DFT results

We ran r²SCAN on Ni2Ir2W3Mo (space group Fmm2) and found that its mean distance from W to its 12 nearest neighbours is 2.708 Å.